First-principles data

gas-phase DEA reaction OsF₆ + e⁻ → OsF₅ + F⁻ / B2GP-PLYP-D3(BJ)//ωB97X-D3(BJ) (remark: not checked against measurements) / thermochemical threshold at 0 K 0.07 eV
electron-impact fragmentation of WCl₅(OH) gas into the positive ion WCl₅⁺ and the negative ion OH⁻ / PBE0-D3(BJ)//ωB97X-D3(BJ) (remark: not checked against measurements) / thermochemical threshold at 0 K 9.80 eV
the gas-phase dissociative ionization e⁻ + Sn(NH2) → Sn⁺ + NH2 + 2 e⁻ / r2SCAN-D4//ωB97X-D3(BJ) (remark: not checked against measurements) / thermochemical threshold at 0 K 10.22 eV
gas-phase dissociative electron attachment e⁻ + GeMe2Br2 → GeMe2Br + Br⁻ / PBE0-D3(BJ)//ωB97X-D3(BJ) (remark: not checked against measurements) / thermochemical threshold at 0 K 0.35 eV
the gas-phase dissociative ionization e⁻ + AlBr3(thf) → AlBr2(thf) + Br⁺ + 2 e⁻, thf: tetrahydrofuran / B2GP-PLYP-D3(BJ)//ωB97X-D3(BJ) (remark: not checked against measurements) / thermochemical threshold at 0 K 16.26 eV
the gas-phase dissociative electron attachment e⁻ + AlH2(SiH3) → AlH2 + SiH3⁻ / PBE0-D3(BJ)//ωB97X-D3(BJ) (remark: not checked against measurements) / thermochemical threshold at 0 K 1.55 eV
gas-phase ion-pair formation e⁻ + Hf(NH2)2(NMe2) → Hf(NH2)(NMe2)⁺ + NH2⁻ + e⁻ / ωB97M-V//ωB97X-D3(BJ) (remark: not checked against measurements) / thermochemical threshold at 0 K 9.70 eV
the gas-phase ion-pair formation e⁻ + SbO2(OH) → SbO(OH)⁺ + O⁻ + e⁻ / r2SCAN-D4//ωB97X-D3(BJ) (remark: not checked against measurements) / thermochemical threshold at 0 K 10.54 eV
the gas-phase dissociative ionization e⁻ + CF2ClCF2Cl → CF2ClCF2 + Cl⁺ + 2 e⁻, parent molecule: 1,2-dichlorotetrafluoroethane / B2GP-PLYP-D3(BJ)//ωB97X-D3(BJ) (remark: this method's mean absolute error is over its lab check's limit) / thermochemical threshold at 0 K 16.33 eV
electron-impact ion-pair formation from gas-phase PtBr(CO) giving Pt(CO)⁺ and Br⁻ / r2SCAN-D4//ωB97X-D3(BJ) (remark: not checked against measurements) / thermochemical threshold at 0 K 8.81 eV
the gas-phase ion-pair formation e⁻ + MoOCl(OiPr) → MoO(OiPr)⁺ + Cl⁻ + e⁻ / ωB97M-V//ωB97X-D3(BJ) (remark: not checked against measurements) / thermochemical threshold at 0 K 8.24 eV
SH⁻ + Zn(SH) fragmentation channel in DEA to gaseous Zn(SH)₂ / ωB97M-V//ωB97X-D3(BJ) (remark: not checked against measurements) / thermochemical threshold at 0 K 1.33 eV
gas-phase dissociative ionization e⁻ + ZnMeEt → ZnEt + CH3⁺ + 2 e⁻ / CCSD(T)//ωB97X-D3(BJ) (remark: not checked against measurements) / thermochemical threshold at 0 K 12.97 eV
gas-phase dissociative ionization e⁻ + PCl2(NHMe) → PCl(NHMe)⁺ + Cl + 2 e⁻ / r2SCAN-D4//ωB97X-D3(BJ) (remark: not checked against measurements) / thermochemical threshold at 0 K 10.41 eV
electron-impact ion-pair formation from gas-phase SnH₃F giving SnH₂F⁺ and H⁻ / PBE0-D3(BJ)//ωB97X-D3(BJ) (remark: not checked against measurements) / thermochemical threshold at 0 K 10.56 eV
the gas-phase dissociative electron attachment e⁻ + AlHI → AlH⁻ + I / r2SCAN-D4//ωB97X-D3(BJ) (remark: not checked against measurements) / thermochemical threshold at 0 K 2.13 eV
gas-phase dissociative electron attachment e⁻ + Al(allyl)3 → Al(allyl)2⁻ + allyl / r2SCAN-D4//ωB97X-D3(BJ) (remark: not checked against measurements) / thermochemical threshold at 0 K 1.17 eV
gas-phase DEA reaction GeI₃ + e⁻ → GeI₂ + I⁻ / ωB97M-V//ωB97X-D3(BJ) (remark: not checked against measurements) / thermochemical threshold at 0 K -1.97 eV
electron-attachment-induced fragmentation of vapor-phase SnBrI₂ into SnI₂⁻ and neutral Br / B2GP-PLYP-D3(BJ)//ωB97X-D3(BJ) (remark: not checked against measurements) / thermochemical threshold at 0 K -0.29 eV
gas-phase dissociative ionization e⁻ + AsH2(NHtBu) → AsH(NHtBu) + H⁺ + 2 e⁻ / CCSD(T)//ωB97X-D3(BJ) (remark: not checked against measurements) / thermochemical threshold at 0 K 16.47 eV
electron-impact fragmentation of AsH₂(SiH₃) gas into a rearranged AsH(SiH₃)⁺ cation and the atomic anion H⁻ / PBE0-D3(BJ)//ωB97X-D3(BJ) (remark: not checked against measurements) / thermochemical threshold at 0 K 10.49 eV
the gas-phase dissociative electron attachment e⁻ + Si(nBu)Cl3 → Si(nBu)Cl2 + Cl⁻ / B2GP-PLYP-D3(BJ)//ωB97X-D3(BJ) (remark: not checked against measurements) / thermochemical threshold at 0 K 1.23 eV
electron-impact ion-pair formation from gas-phase SiFClBr giving SiFBr⁺ and Cl⁻ / ωB97M-V//ωB97X-D3(BJ) (remark: not checked against measurements) / thermochemical threshold at 0 K 8.93 eV
gas-phase dissociative ionization e⁻ + RhCp(thf) → RhCp + THF⁺ + 2 e⁻, thf: tetrahydrofuran / ωB97M-V//ωB97X-D3(BJ) (remark: not checked against measurements) / thermochemical threshold at 0 K 9.98 eV